Calculated properties

At the r2SCAN level, Fe7Co5PtNi (P4mm) (at 5 GPa) shows a density of states within about 0.4 eV of the Fermi level of 0.649 states/eV per atom, a spin polarisation near the Fermi level of -61.45 % and a largest spin moment on one atom of 3.107 μB. According to r2SCAN, ordered Zr0.75Ti0.25Sb (P-3m1) has a density of states within about 0.4 eV of the Fermi level of 0.563 states/eV per atom and an energy relative to the P3m1 order of 2.606 meV/atom. At the PBEsol level, In8La2SrBa5 (I4/mmm) ((100)-plane biaxial strain: -1%) shows a density of states within about 0.4 eV of the Fermi level of 0.733 states/eV per atom, an energy relative to the unstrained cell of 1.770 meV/atom and a mean in-plane stress, positive in tension of -0.833 GPa. At the PBEsol level, Ni2Pt4RuMnFe4 (P4mm) shows a density of states within about 0.4 eV of the Fermi level of 1.035 states/eV per atom, a spin polarisation near the Fermi level of -21.61 % and a largest spin moment on one atom of 3.341 μB. At the r2SCAN level, Mn4TaTi3 (C2/m) shows a density of states within about 0.4 eV of the Fermi level of 1.092 states/eV per atom and an energy relative to the Pmmm order of -2.497 meV/atom. According to r2SCAN+rVV10, GaCu3CdMg (P6_3mc) has a density of states within about 0.4 eV of the Fermi level of 0.191 states/eV per atom. At the HSE06 level, AuHgNi10 (C2/m) (applied [010]–[100] shear of +4.5%) (remark: doubtful: the cells may be in different spin or electronic states, so their differences needn't come from the stated change) shows a density of states within about 0.4 eV of the Fermi level of 0.294 states/eV per atom, a spin polarisation near the Fermi level of -23.96 %, a largest spin moment on one atom of 1.075 μB, an energy relative to the unstrained cell of 3.093 meV/atom and a shear stress of 3.279 GPa. According to PBEsol, In3Cu3Pd4Ni2 (P3m1) has a density of states within about 0.4 eV of the Fermi level of 0.556 states/eV per atom. At the rev-vdW-DF2 level, ordered PtS1.25Te0.75 (Pm) (applied [100]–[010] shear of +3%) shows a density of states within about 0.4 eV of the Fermi level of 0.313 states/eV per atom, an energy relative to the unstrained cell of 3.361 meV/atom and a shear stress of 1.733 GPa. According to rev-vdW-DF2, W3Zr3C5 (Cm) (+2% biaxial strain in (001), no Poisson relaxation) has a density of states within about 0.4 eV of the Fermi level of 0.392 states/eV per atom, an energy relative to the unstrained cell of 15.91 meV/atom and a mean in-plane stress, positive in tension of 9.687 GPa. At the LDA level, AuNi2Pd9 (P4/mmm) (P = 9 GPa) shows a density of states within about 0.4 eV of the Fermi level of 1.492 states/eV per atom, a spin polarisation near the Fermi level of -26.95 % and a largest spin moment on one atom of 0.766 μB. At the PBEsol+D3(BJ) level, U2Cu4Bi5 (I4/mmm) (remark: not the ground state) shows a density of states within about 0.4 eV of the Fermi level of 1.323 states/eV per atom, a spin polarisation near the Fermi level of 68.91 % and a largest spin moment on one atom of 1.977 μB.